| compound | symmetry | case | functional | remark | surface energy [J/m²] |
|---|---|---|---|---|---|
| YRh2Sn | No. 194 | (10-10) surface, 11.5 Å thick | AM05 | doubtful: it includes the strain energy of another functional's geometry | 1.82 |